SnTl4Se8 (R3m), at the lattice parameters of In4SnSe8
functional: r2SCAN
average distance from each atom to its closest neighbor: 2.672 Å
average Tl-site bond length (first coordination sphere): 2.779 Å

Mn5Pt6Co (Cmmm)
functional: PBEsol
E_f: -0.2 eV atom⁻¹

Cd4SnSeTe4 (I4/mmm)
functional: PBEsol
E_f: -0.3 eV atom⁻¹

MoS2 (R-3m)
functional: HSE06+D3(BJ)
density of states within about 0.2 eV of the Fermi energy: 0.240 states/eV per atom
⟨vF⟩: 5.053 10⁵ m/s
Hill shear modulus: 62.82 GPa
E_Hill: 143.2 GPa
elastic modulus C11: 225.7 GPa
elastic modulus C12: -1.05 GPa
expt.: MoS2 (phase not stated): Young's modulus = 270 GPa (2D material)

HgTa2O6 (P42/mnm), -3% biaxial strain in the (001) plane
functional: TM
atomic volume: 13 Å3/atom

PF4 (P1)
functional: r2SCAN+D3(BJ)
calculated band gap: 6.2 eV

SnCaS2 (Fd-3m)
functional: PBEsol
me*: 0.32 m₀

NbNaS2 (P-6m2), under biaxial strain of -3% in the (0001) plane
functional: PBEsol+DMFT
max. long-lived d moment (PM state): 0.000 μ_B
largest instantaneous d-shell magnetic moment: 1.652 μ_B

CrV2Ti (Immm)
functional: MACE-MPA-0 (machine-learned potential)
Hill shear modulus: 38.84 GPa
E_Hill: 107.4 GPa
polycrystalline Poisson's ratio ν (Hill average): 0.383
longitudinal sound velocity vl (polycrystalline): 5.776 km s⁻¹
polycrystalline shear wave velocity: 2.520 km s⁻¹
Debye characteristic temperature from elastic data: 354.1 K

Y2O2Te (I4/mmm)
functional: LDA
me*: 1.94 m₀

Sn2ZrS2Se4 (Cm)
functional: LDA
remark: doubtful: the gap is so narrow that the bands may be inverted
directionally averaged hole effective mass (harmonic mean): 0.394 m₀

Y3RhZn2 (P4/mmm)
functional: HSE06
remark: doubtful
density of states within about 0.2 eV of the Fermi energy: 0.464 states/eV per atom

TiCdN2 (I-42d)
functional: PBEsol
elastic modulus C13: 131.0 GPa
elastic modulus C33: 180.7 GPa
elastic modulus C44: 62.24 GPa
polycrystalline Poisson's ratio ν (Hill average): 0.361
longitudinal sound velocity vl (polycrystalline): 6.082 km s⁻¹
polycrystalline shear wave velocity: 2.834 km s⁻¹

MgCaRb2Sb2 (P-4m2), at the lattice parameters of Rb2CaMgBi2
functional: HSE06
remark: doubtful
directionally averaged hole effective mass (harmonic mean): 1.229 m₀

TiAl5TaRe2 (Cm), on the lattice of TiAl5TaMn2
functional: r2SCAN
average distance from each atom to its closest neighbor: 2.596 Å
mean Re-site bond distance (CN = 8): 2.617 Å

Ti2TaSe6 (C2/m), under biaxial strain of -3.6% in the (001) plane
functional: r2SCAN+D3(BJ)
atomic volume: 22 Å3/atom

Sr2LiAuIn4 (Amm2)
functional: r2SCAN
E_f: -0.5 eV atom⁻¹

Sc3C2 (R-3m)
functional: MACE-MPA-0 (machine-learned potential)
elastic modulus C44: 1.78 GPa
polycrystalline Poisson's ratio ν (Hill average): 0.368

Y4Pb5Ge (C2/m)
functional: PBEsol
density of states within about 0.2 eV of the Fermi energy: 0.505 states/eV per atom

TiC (P-6m2)
functional: PBEsol
remark: doubtful: the cell is unstable against strain in DFT
elastic modulus C11: 367.9 GPa
elastic modulus C12: 103.4 GPa
elastic modulus C13: 171.6 GPa
elastic modulus C33: 457.8 GPa
elastic modulus C44: -75.74 GPa

CO2 (P4_2/mnm)
functional: HISS
calculated band gap: 9.3 eV

Cd2Zn2S2SeTe (Ama2)
functional: HSE06
median optical transition energy E_med: 6.120 eV

Kr (R-3m)
functional: GW (G0W0@HSE06)
calculated minimum direct band gap: 11.80 eV
median optical transition energy E_med: 17.45 eV
expt.: Kr (solid, Fm-3m): band gap = 11.6 eV (single crystal)

tetragonal WO3 (P4/ncc), uniaxially strained by -0.75% along [001]
functional: TPSSh
calculated band gap: 1.7 eV
expt.: unstrained WO3 (γ, monoclinic I): band gap = 2.6 eV (298 K)